First-principles data

r2SCAN run on In3Au4Sn in Im-3m finished: V/N = 21.1 A^3/atom
PBEsol run on RuTe2 in Pa-3 finished: N(E) within ~0.4 eV of E_F = 0.655 states/eV per atom, arithmetic mean of the Voigt and Reuss shear moduli = 83.85 GPa, VRH-averaged elastic modulus E = 207.7 GPa, elastic stiffness coefficient c11 = 275.9 GPa, elastic stiffness coefficient c12 = 60.59 GPa, elastic stiffness coefficient c44 = 70.89 GPa
r2SCAN run on MoP in P-6m2, +0.5% biaxial strain in the (0001) plane finished: lattice constant a = 3.252 Å, cell parameter along the c axis = 3.171 Å, density = 7.257 g/cm3, mean NN distance = 2.457 Å, shortest P nearest-neighbour distance = 2.457 Å, longest P bond length in the first coordination shell = 2.457 Å [measured: unstrained MoP (P-6m2): density 7.34 g/cm³; unstrained MoP (WC type, hexagonal, P-6m2): a = 3.23, c = 3.207 Å]
r2SCAN run on Rb3TaSeTe3 in R3m finished: density = 4.427 g/cm3, mean NN distance = 2.847 Å, lattice constant a = 12.62 Å, cell parameter along the c axis = 7.333 Å, average distance from the Rb site to its 5 nearest neighbors = 3.654 Å